Calculated properties

Within DFT-PBEsol, a (110)-oriented surface of CsAu2P in Cmcm (film 8.7 angstroms in thickness) is found to have a calculated minimum direct band gap of 0.981 eV.
Within DFT-HSE06, Mn2Fe4Ga2C in P4/mmm is found to have a B_0 of 101 GPa.